Simulation summary

LAK on r2SCAN geometries run on InAlP2 (P-4m2) with Sn on 3.12% of the In sites (3.4×10²⁰ cm⁻³), ordered alloy, periodic array of neutral dopants, at the undoped r2SCAN lattice, no spin-orbit coupling (remark: not checked against measurements; its carriers are neither clearly free nor bound) finished: total spin moment per impurity = 0.67 μ_B, magnetic moment of the tin atom = 0.11 μ_B, spin moment on the atoms adjacent to Sn = 0.18 μ_B
DFT (PBEsol) run on cubic CuI (F-43m, cubic), [100] tensile deformation with full transverse and shear relaxation (remark: past the first instability in r2SCAN) finished: Cauchy stress at 60% tensile strain = 16.0 GPa, Cauchy stress at 62.5% tensile strain = 15.9 GPa, Cauchy stress at 65% tensile strain = 15.7 GPa, Cauchy stress at 67.5% tensile strain = 15.3 GPa
r2SCAN+rVV10 on rev-vdW-DF2 geometries run on bare wurtzite ZnO(10-10), ordered monolayer of the carboxylic acid C9H18O2 (R-COOH → RCOO* + H*, R = octyl, H* on a surface anion) (remark: not checked against measurements; a small difference, which magnifies errors) finished: incremental reaction energy per added molecule (2.98 → 3.98 nm⁻², negative if exothermic) = -1.9 eV, incremental reaction energy per added molecule (3.98 → 4.47 nm⁻², negative if exothermic) = -1.9 eV
HSE06 on r2SCAN geometries run on cubic GaSb (F-43m, cubic), substitutional Cu on the Ga site at the Sb-core 90° Shockley partial, Burgers vector 1/6⟨112⟩, line along ⟨110⟩, glide plane (111), core structure: glide set, with the double-period reconstruction, one defect per 17.3 Å of line (remark: the same calculation in r2SCAN missed its lab check in Si; includes the potential of a charged line, which depends on the cell; an electronic state is unsure) finished: defect–dislocation interaction energy at defect charge q = -2, with attraction counted as positive = 0.91 eV
HSE06 hybrid DFT run on zinc-blende AlP (F-43m), Li on Al's site (remark: a further charge may be stable) finished: lowest stable charge state = -2 e
r2SCAN meta-GGA run on amorphous In-Ga oxide (In:Ga = 2:1), 16 non-hydroxyl O atoms (those within 4 Å of the defect) at an O vacancy holding two H (charge +2; as one H on metal and a hydroxyl; the missing O was bonded to 2 In and 2 Ga; nearest metals Ga at 1.8 Å, Ga at 1.9 Å, In at 2.7 Å, In at 3.2 Å and Ga at 3.5 Å) (remark: not checked against measurements; a learned potential made the glass; includes a lasting rearrangement of the glass; without the cell's charged background, about 0.2 eV higher per unit of positive charge) finished: average initial-state O 1s BE shift vs. the same atoms in the defect-free cell = 0.09 eV
harmonic transition-state theory on optB88-vdW//rev-vdW-DF2 run on the reaction ZrHF3* → ZrF3* + H* on Al-terminated D023-ZrAl3(110) (remark: the same calculation in rev-vdW-DF2 missed its lab check on barriers) finished: log10 of the rate constant of the forward reaction in s⁻¹ at 200 °C = 5.9, log10 of the rate constant of the forward reaction in s⁻¹ at 300 °C = 7.3, log10 of the rate constant of the forward reaction in s⁻¹ at 400 °C = 8.3, lg(k_rev/s⁻¹) at 300 °C, site-normalised, unit coverages = 11.4
r2SCAN ΔSCF on r2SCAN+rVV10 geometries run on bare Cu(111), surface Cu atom (bonded to 9 Cu, and to C of the adsorbate; 0.1 Å above the adsorbate-free surface's top heavy atom; one of 3 alike) beside reacted CdMe2 (split into CH3Cd (on Cu) and CH3 (on Cu)), coverage 1.14 per nm² (remark: its lab check passed, but had no case like this; other products may be lower) finished: Cu 2p3/2 BE (vs. EF, one-point calibration to experiment) = 932.63 eV, binding energy offset of the copper 2p3/2 photoemission peak from the substrate's own peak = -0.18 eV, initial-state contribution to the Cu 2p3/2 core-level shift relative to the substrate peak = -0.20 eV, final-state relaxation term in BE(Cu 2p3/2) − BE(substrate Cu 2p3/2) = 0.02 eV
ωB97M-V/SMD//B3LYP-D4 run on first intermediate in the aqueous cleavage of the Si-O bond of SiF-O at a corner of the cube Si8O12, whose other corners bear H (a cluster model of SiO2) by HF, 3 further explicit waters, etchant at 1 mol/L, associative path; at this point: adduct finished: WBI(Si–O_leaving) = 0.66, IAO partial charge of the central Si = 1.97 e, IAO-derived partial atomic charge on the O being displaced = -1.01 e
ωB97M-V without VV10//ωB97X-D3(BJ) run on gaseous Mg(OH)(hfac), name: (hexafluoroacetylacetonato)(hydroxo)magnesium finished: permanent electric dipole moment = 0.93 D
optB86b-vdW on r2SCAN geometries run on cubic AlOs (Pm-3m, cubic), W diffusing by the vacancy mechanism, substitutional on the Al site, paired with V_Al (remark: the same calculation in r2SCAN missed its lab check) finished: diffusion activation energy at constant vacancy concentration = 5.16 eV
RPBE//rev-vdW-DF2 run on the reaction Ir(CH2CHCHCH2)(Cp)* → Ir(cyclo[CCHCHCHCH])(CH2CHCHCH2)* + H* on Ir(211) precovered with 7.7 O per nm², 1.82 nm² cell finished: ETS − E(gas-phase reactant) = 2.03 eV, ETS(covered) − ETS(clean), both relative to the gas phase = 3.52 eV
PBEsol on HSE06 geometries run on monoclinic HfO2 (P21/c, monoclinic), Ag-on-Hf substitution (AgHf), charge -2, spin 1/2, about C1 symmetry, nucleus: Ag with 4 O at 2.06 to 2.23 Å, part of the defect and with the most spin (remark: transition-metal guests' couplings missed their lab check; the orbital term is left out, and may be large) finished: isotropic component of the silver-107 hyperfine tensor = 62.9 MHz, axial component b of the ¹⁰⁷Ag hyperfine tensor (A∥ = A_iso + 2b) = 30.5 MHz
DFT (PBEsol) run on wurtzite AlN, Ni-on-Al substitution (NiAl), q = -2, 1 unpaired spin (remark: sensitive to a small gap between the defect's levels) finished: longitudinal force constant ΦL(Ni–N) for the 2 N atoms nearest to Ni = 5.4 eV/Å², Ni–N bond-stretching force constant k (3rd closest N atom) = 5.6 eV/Å², spring constant along the line from nickel to the 4th closest nitrogen atom = 0.6 eV/Å²
rev-vdW-DF2 + harmonic transition-state theory run on inward diffusion of O at the Co/Si-terminated CoSi2(110) surface, the most weakly bound atom of an adsorbed layer of 4.9 O atoms/nm² (4 per cell), with the others left on the surface, from its most stable site on the surface to that up to 2.15 Å deep (remark: not checked against measurements) finished: base-10 logarithm of the rate constant in s⁻¹ at 200 °C = -16.2, base-10 logarithm of the rate constant in s⁻¹ at 300 °C = -11.1, base-10 logarithm of the rate constant in s⁻¹ at 400 °C = -7.5
HSE06 hybrid DFT run on 4H-SiC (P63mc, hexagonal), complex of a vanadium-on-Si substitution and a F-on-C substitution, 4H polytype, charge +1, spin 3/2, on the hexagonal site of C and the quasi-cubic site of Si, about C1 symmetry, nucleus: Si with 4 C at 1.85 to 1.89 Å, 3.16 Å from the atom with the most spin (remark: this charge is never the stable one; a state with opposed spins is lower; the ground state is unsure; the isotropic part lacks core polarization) finished: ²⁹Si A-tensor principal component of least magnitude = -9.69 MHz, ²⁹Si principal hyperfine coupling constant (intermediate in magnitude) = -9.95 MHz, silicon-29 hyperfine interaction along the principal axis of strongest coupling = -12.0 MHz
HSE06 on r2SCAN geometries run on non-crystalline In–Ga–Zn oxide with [In]:[Ga]:[Zn] = 2:3:1, O atom (bonded to 3 Ga; to 1 In and 3 Ga without the defect; 3.18 Å from the defect) at an O vacancy (charge +2; the missing O was bonded to 1 In and 2 Ga; nearest metals Ga at 2.3 Å, Ga at 2.4 Å, In at 2.6 Å, Zn at 2.8 Å and Ga at 3.1 Å) (remark: such values missed their lab check; a learned potential made the glass; includes a lasting rearrangement of the glass) finished: ¹⁷O quadrupolar coupling constant C_Q = 4.18 MHz
ωB97M-V/SMD//B3LYP-D4 run on silicon–carbon bond scission by the HF2⁻ ion in water for SiC or SiCO modeled as the cluster SiF3-C(SiH3)3, with 3 extra explicit water molecules and 1 M etchant, via an associative route (remark: this method missed its lab check) finished: G(reactant complex) − G(separated reactants) at 25 °C = 33.5 kJ mol⁻¹, ΔG(INT1, adduct) at 25 °C relative to separated reactants = -4.1 kJ mol⁻¹, G_rel of the second TS (H transfer and Si–F bond formation, 25 °C, zero at the isolated reactants) = 5.3 kJ mol⁻¹, Gibbs free energy change from the separated reactants to the second intermediate, an adduct, at 25 °C = -3.9 kJ mol⁻¹, G(Int3) − G(separated reactants) at 25 °C (Int3: bond cleaved, new group on the centre) = 72.1 kJ mol⁻¹, G_rel of the product complex (25 °C, reference: infinitely separated reactants) = -119.0 kJ mol⁻¹
DFT (PBEsol) run on substitutional Cu on the Si site at the Si-terminated CoSi2(111)/Ti(0001) coincidence interface, areal solute density 1/0.86 nm⁻², commensurate 7:12 surface cells, θ = 10.9°, ε(Ti) = -2.2%, -2.2% (remark: the same calculation in r2SCAN missed its lab check; an idealized interface, with no sites tried inside the Ti; the partner has distorted; the interface was relaxed in a higher electronic state; the conductor would break within itself first) finished: ΔW_sep per solute atom (Rice-Wang), solute on the CoSi2 fracture surface, negative for embrittlement = 0.08 eV
r2SCAN+rVV10 run on bare ruthenium (0001) substrate, loss peak (mostly the symmetric C-H stretch of CH2 bonded to C and three Ru) in the infrared difference spectrum (after less before, reacting groups only, field normal to the surface, 20 cm-1 line width) of the step Et* → CH2=CH2* + H* (earlier: Et is adsorbed alone), cell area 1.0 nm² (remark: not checked against measurements; the product may have lower forms) finished: per-cell reduction in infrared intensity IIR, from peak height as a single-line equivalent = 4.9 km/mol
r2SCAN+rVV10 run on Be and Zr co-doped wurtzite GaN (4.17% and 4.17% of cation sites, respectively), zero external stress, random alloy modelled by one Ga44Be2Zr2N48 SQS finished: ECN(N) = 4.0, average first-shell bond length of N = 1.943 Å
optB88-vdW//rev-vdW-DF2 run on the reaction SiH3N(CH3)2* → SiH2N(CH3)2* + H* on Ni-terminated δ-Ni2Si(100) (axes b < a < c) precovered with 2.9 CH2CHCH2 per nm², 1.05 nm² cell (remark: the same calculation in rev-vdW-DF2 missed its lab check on clean surfaces' barriers; the layer rearranges into a higher form than its reference, and a lower one may exist; it may split as it lands; the top lies below the separated reactants or products) finished: forward barrier Ea,fwd, referenced to the adsorbed reactant = -0.02 eV
PW6B95-D3(BJ)//ωB97X-D3(BJ) run on the gas-phase ligand exchange Ga(CH3)3 + Si(CH3)3(N(CH3)2) → Ga(N(CH3)2)(CH3)2 + Si(CH3)4 (remark: not checked against measurements) finished: singlet TS enthalpy relative to isolated reactants (T = 298 K) = 101.5 kJ mol⁻¹
ωB97X-D3(BJ) run on gas-phase oxidative addition Ir(EtCp)(CO) + H2O → IrH(EtCp)(OH)(CO) finished: q(Ir) (Hirshfeld, product) = 0.19 e